First-principles data

## SrCuScS₃ (strontium copper scandium sulfide) (Cmcm)
r²SCAN results
heat of formation: -1.87 eV per atom

## ordered Ge₀.₅Si₀.₅O₂ (C222₁)
r²SCAN results
heat of formation: -2.37 eV per atom

## SrZrO₃ (strontium zirconium oxide) (Pnma)
r²SCAN results
heat of formation: -3.59 eV per atom
expt.: formation enthalpy -422.6 kcal/mol (298 K)

## BiInO₃ (bismuth indium oxide) (Pcca)
HSE results
heat of formation: -1.31 eV per atom

## Ba-Ga-Bi compound BaGaBi₂ (C2/c)
r²SCAN+rVV10 results
heat of formation: -0.59 eV per atom

## PbSnO₄ (lead tin oxide) (P3₁21)
r²SCAN results
heat of formation: -1.04 eV per atom

## GeN₄Sr₄ (C2/c)
r²SCAN results
heat of formation: -0.76 eV per atom

## GeLaNi₂Sb (P4/nmm)
r²SCAN+rVV10 results
heat of formation: -0.67 eV per atom

## Nb₂MoB₂ (niobium molybdenum boride) (P4/mbm)
r²SCAN results
heat of formation: -0.72 eV per atom

## Ag₂CuSbTe₄ (I4̄2m)
r²SCAN+rVV10 results
heat of formation: -0.01 eV per atom

## AgBCd₂O₄ (I4̄2m)
HSE results
heat of formation: -1.29 eV per atom

## Y₄Zr₃O₁₂ (yttrium zirconium oxide) (P1̄)
r²SCAN results
heat of formation: -3.84 eV per atom

## La₂GaP (lanthanum gallium phosphide) (Cmcm)
HSE results
heat of formation: -1.24 eV per atom

## CaZrN₂ (calcium zirconium nitride) (R3̄m)
r²SCANh results
heat of formation: -1.78 eV per atom

## Ba2ErNbO6 (Fm-3m)
r²SCAN0 results
heat of formation: -3.47 eV per atom

## Sr2HfO4 (P42/ncm)
r²SCAN results
heat of formation: -3.45 eV per atom